Compound, Space group, System, Method, "Shortest F–P bond length, q = +1 [Å]"
Ga3AlP4, P-43m, "interstitial F, an ordered alloy", DFT (r2SCAN), 1.75